Calculated properties

PBEsol run on Mg₂ZrTiN₄ [P2/m, #10] finished: volume = 10.5 Å³ per atom
PET-OMAD-S (machine-learned potential) run on ZnSi3 [P-6m2] finished: volume = 14.3 Å³ per atom